Calculated properties

formula; symmetry; case; functional; result; experimental value
NiPt2Sn6; Immm; -; r²SCAN; "mass per unit volume 9.79 g/cc; E_hull (compound itself excluded from the hull) 13 meV atom⁻¹; cohesive energy of the solid 4.28 eV atom⁻¹; N(EF) 0.32 per eV per atom"; -
hexagonal In5IrSm3; #189; -; r²SCAN; "mass per unit volume 8.85 g/cc; E_hull (compound itself excluded from the hull) 17 meV atom⁻¹; N(EF) 0.21 per eV per atom"; -
orthorhombic ZnNa2H2Te; #44; -; r2SCAN+rVV10; volume per atom 19 Å3/atom; -
triclinic Bi6PbBa5O17F; #1; element: O, temperature: 1200, vacancies: 2; PET-MAD corrected by r2SCAN, by classical dynamics; "log₁₀ of the oxygen self-diffusion coefficient (or its upper limit) from molecular dynamics with a DFT-corrected interatomic potential at 1200 K with 2% of O sites vacant -6.20 cm²/s; log O-ion conductivity (or upper bound) at 1200 K with 2% O vacancies -0.75 log₁₀ of S/cm; activation energy for O diffusion with 2% O vacancies from MD with a DFT-corrected potential 0.54 eV"; -
monoclinic Ti6Mg22O27; #10; -; r²SCAN; magnetization M 0.0 μB per atom; -
InCrNbO7; P-3; -; G0W0 from r2SCAN; computed G0W0 band gap 3.79 eV; -
cubic PbTlPt; #216; -; r²SCAN; volume per atom 25 Å3/atom; -
CaRhSi; P4/nmm; -; r²SCAN; volume per atom 20 Å3/atom; -
orthorhombic Be2RaAs2; #62; -; r²SCAN; volume per atom 21 Å3/atom; -
triclinic BiNaSiO5; #2; -; HSE06; computed Eg 2.7 eV; -
tetragonal Al4Ga2MnTa; #123; -; r²SCAN; "rigidity modulus 87 GPa; Young's modulus E 211 GPa"; -
tetragonal Zr3As; #86; -; r²SCAN; volume per atom 21 Å3/atom; -
orthorhombic ZnCd3Te4(210) slab; #31; -; r2SCAN+rVV10; surface energy σ 0.3 J/m²; -
monoclinic Zn2HgGe3I12; #6; -; r²SCAN; "mass per unit volume 4.83 g/cc; E_hull (compound itself excluded from the hull) 22 meV atom⁻¹; cohesive energy of the solid 2.09 eV atom⁻¹"; -
orthorhombic WTeO6; #74; -; r2SCAN+U; "mass per unit volume 5.18 g/cc; E_hull (compound itself excluded from the hull) 25 meV atom⁻¹"; -
trigonal Cd2Ca7Se3S6(01-16) slab; #164; -; r2SCAN+rVV10; ionization energy 4.6 eV; -
hexagonal MoBe4N4; #186; -; r²SCAN; "mass per unit volume 4.51 g/cc; E_hull (compound itself excluded from the hull) 21 meV atom⁻¹; cohesive energy of the solid 5.49 eV atom⁻¹"; -
monoclinic Cd2Si2SbAs3; #7; -; r2SCAN+rVV10; "mass per unit volume 5.18 g/cc; E_hull (compound itself excluded from the hull) 40 meV atom⁻¹; cohesive energy of the solid 3.15 eV atom⁻¹"; -
cubic Sb12SiO20; #197; -; r²SCAN; "mass per unit volume 6.13 g/cc; E_hull (compound itself excluded from the hull) 69 meV atom⁻¹; cohesive energy of the solid 4.27 eV atom⁻¹"; -
LiGaAlO2N; Cmc21; -; HSE06; volume per atom 11 Å3/atom; -
tetragonal Al2CdGeAs4; #121; -; r2SCAN+rVV10; "mass per unit volume 4.72 g/cc; E_hull (compound itself excluded from the hull) 8 meV atom⁻¹; cohesive energy of the solid 3.50 eV atom⁻¹"; -
rhombohedral ReScMgN4; #146; -; r²SCAN; magnetization M 0.0 μB per atom; -
NbSe2S2; C2/m; interstitial H; the study of a defect (r2SCAN+rVV10, against HSE06's band edges); defect formation energy at mid-gap under the most favorable growth conditions 0.51 eV; -
SnGe7; P-43m; -; r²SCAN; formation energy 0.0 eV atom⁻¹; -
rhombohedral Ni3Se8; #148; -; r²SCAN; computed Eg 0.0 eV; -
tetragonal BiAl2Ti4; #129; -; r²SCAN; lowest energy among non-FM spin configurations, referenced to FM -60 meV per magnetic atom; -
triclinic WO3; P-1; -; r²SCAN; formation energy -2.3 eV atom⁻¹; formation enthalpy = -843 kJ/mol (triclinic)
tetragonal Ga3Fe; #136; -; r²SCAN; bulk modulus B0 118 GPa; -
hexagonal V4Rb3CsF12; #194; -; r2SCAN+U; "largest atom-resolved magnetic moment 2.28 μ_B; magnetization 0.00 T; lowest energy among non-FM spin configurations, referenced to FM -46 meV per magnetic atom"; -
K3TlPt2Te4; C2; -; r2SCAN+rVV10; volume per atom 31 Å3/atom; -
Rb2SrF4; Pbam; -; r2SCAN+rVV10; computed Eg 6.4 eV; -
tetragonal ZnPt2Fe; #139; -; r²SCAN; volume per atom 14 Å3/atom; -